Simulation summary

1. FePd<sub>6</sub>Au (100) surface (space group No. 123): r2SCAN meta-GGA surface energy 1.69 J/m²
2. Li<sub>2</sub>Mn<sub>3</sub>O<sub>7</sub> (space group No. 2): r2SCAN+U (remark: the magnetic order is undecided) largest atomic moment 2.60 μB, magnetisation 0.89 T, lead of parallel spins over the best other order 0.0 meV per magnetic atom